| crystal | symmetry | theory | result |
|---|---|---|---|
| Ca2IrCu | Amm2 | DFT-r2SCAN | nearest neighbours (Ir–Cu) 2.42 Å; nearest neighbours (Ca–Cu) 2.92 Å; nearest neighbours (Ca–Ir) 2.93 Å |
| monoclinic PdRhF6 | P2_1/c | DFT-r2SCAN | bulk over shear modulus 2.18; longitudinal sound speed 3.93 km/s; transverse sound speed 2.10 km/s; mean sound speed 2.34 km/s; Debye temperature 300 K; minimum lattice thermal conductivity 0.84 W/(m K) |